Q: What does PET-OMat-S+D3(BJ) (machine-learned potential) give for BaSrHf2O6 in P4/mmm (-0.8% biaxial strain in the (110) plane)?
A: The volume is 14 Å³ per atom.

Task: estimate the PET-MAD-S 1.6 (machine-learned potential) result for HfZr4CN4 in R3m (-1.5% biaxial strain in the (0001) plane).
Answer: energy relative to the unstrained cell 7.018 meV/atom and mean in-plane stress, positive in tension -6.205 GPa

Q: What does DFT-PBEsol give for tetragonal InAgSe2 in No. 129 (under biaxial strain of +3% in the (001) plane)?
A: The lattice constant a is 4.031 Å, the lattice constant c is 11.06 Å, the density is 7.033 g/cm³, the mean distance to the nearest neighbour is 2.722 Å, the shortest distance from In to its first shell of neighbours is 2.656 Å and the longest distance from In to its first shell of neighbours is 2.855 Å.
In experiments on unstrained InAgSe2 (chalcopyrite, I-42d), the density is 5.81 g/cm³ (X-ray).

Q: What does DFT-PBEsol give for hcp Ru in P63/mmc (+1% biaxial strain in the (0001) plane)?
A: The density of states within about 0.2 eV of the Fermi level is 0.778 states/eV per atom, the mean Fermi velocity is 6.878 10⁵ m/s, the energy relative to the unstrained cell is 5.019 meV/atom and the mean in-plane stress, positive in tension is 6.652 GPa.